DFT results

| Crystal | Space group | System | Functional | Density of states within about 0.2 eV of the Fermi energy [states/eV per atom] |
|---|---|---|---|---|
| (10$\bar{1}$1) Au$_{4}$Zn surface | R$\bar{3}$m | thickness t = 10.0 Å | HSE | 0.292 |